At the r²SCAN with HSE06 band edges level, the point defect v_O in scheelite-type scandium vanadate (space group I4_1/a) shows a unpaired electrons (charge +2) of 0.00, a unpaired electrons (charge +1) of 1 and a unpaired electrons (charge 0) of 0.00.